compound  space group  method  result
Au3Hg2Bi  R3m  r²SCAN  ρ 15.42 g/cc; cohesive energy of the solid 2.17 eV atom⁻¹; DOS(E_F) 0.34 per eV per atom
triclinic BiHg2BeF7  P1, #1  r²SCAN  ρ 7.27 g/cc; E_hull (compound itself excluded from the hull) 55 meV/atom; cohesive energy of the solid 3.54 eV atom⁻¹